Simulation summary

Mg2NbN3 in #161
functional: DFT-r2SCAN
atomic volume: 10.7 A^3/atom